Calculations on AuAsO4 [C2/c, No. 15] with r²SCAN+D3(BJ) yield a volume of 15 Å³ per atom.